| Compound | Space group | Functional | Cell volume per atom [Å^3/atom] |
|---|---|---|---|
| Ti$_{6}$AgSn$_{2}$ | P$\bar{6}$2m | MACE-MPA-0 (machine-learned potential) | 18 |